1. amorphous In-Ga-Zn-O (In:Ga:Zn = 2:1:2), Zn atom (bonded to 4 O at 1.90 to 2.17 Å), quenched, defect-free, sample ID 7: r2SCAN meta-GGA (remark: such values missed their lab check; a learned potential made the glass) C_Q (e²qQ/h) of ⁶⁷Zn 20.8 MHz, η$_Q$ 0.63